DFT results

r2SCAN run on Au2 Mg2 Zn1 (Immm, orthorhombic) finished: magnitude of the Zn quadrupole coupling constant = 27.5 MHz, highest nuclear quadrupole resonance frequency of zinc = 8.00 MHz
r2SCAN run on La1 Si3 Ta1 (P6_3/mmc, hexagonal) finished: magnitude of the Ta quadrupole coupling constant = 1352 MHz, highest nuclear quadrupole resonance frequency of tantalum = 290 MHz, electric field gradient (EFG) Vzz at silicon nuclei = 1.65 ×10²¹ V/m², EFG asymmetry (Si) = 0.65
r2SCAN run on Ba2Zn4Sn3Bi (P-4m2) finished: magnitude of the Bi quadrupole coupling constant = 573 MHz, highest nuclear quadrupole resonance frequency of bismuth = 95.4 MHz
r2SCAN run on CaAu2Al (Pnma) finished: magnitude of the Al quadrupole coupling constant = 7.50 MHz, highest nuclear quadrupole resonance frequency of aluminum = 2.25 MHz
r2SCAN run on B2 K2 O6 Zr1 (R-3m, rhombohedral) finished: magnitude of the Zr quadrupole coupling constant = 6.44 MHz, highest nuclear quadrupole resonance frequency of zirconium = 1.93 MHz, electric field gradient (EFG) Vzz at boron nuclei = 2.70 ×10²¹ V/m², EFG asymmetry (B) = 0.00, magnitude of the B quadrupole coupling constant = 2.65 MHz, highest nuclear quadrupole resonance frequency of boron = 1.32 MHz
r2SCAN run on Cu1 Hf1 Sc1 Zn1 (P4mm, tetragonal) finished: magnitude of the Hf quadrupole coupling constant = 809 MHz, highest nuclear quadrupole resonance frequency of hafnium = 173 MHz, electric field gradient (EFG) Vzz at copper nuclei = 0.41 ×10²¹ V/m², EFG asymmetry (Cu) = 0.00, magnitude of the Cu quadrupole coupling constant = 2.20 MHz, highest nuclear quadrupole resonance frequency of copper = 1.10 MHz
r2SCAN run on Al2 Au2 Ba1 (I4/mmm, tetragonal) finished: magnitude of the Al quadrupole coupling constant = 2.53 MHz, highest nuclear quadrupole resonance frequency of aluminum = 0.758 MHz
r2SCAN run on Ca2 Ir1 Zn3 (R-3m, rhombohedral) finished: magnitude of the Zn quadrupole coupling constant = 22.8 MHz, highest nuclear quadrupole resonance frequency of zinc = 6.84 MHz